r2SCAN+rVV10 gives tetragonal ZrO2(001) on a tetragonal CaMoO4(001) substrate an interface separation energy of 2.04 J m⁻², a shortest interatomic distance across the interface of 2.36 Å and a potential step due to the interface dipole of 0.353 eV. r2SCAN+rVV10 predicts that scheelite-type SrZnF4(001) on a scheelite CaWO4(001) substrate has an interface separation energy of 1.42 J m⁻², a shortest interatomic distance across the interface of 2.33 Å and a potential step due to the interface dipole of -0.548 eV.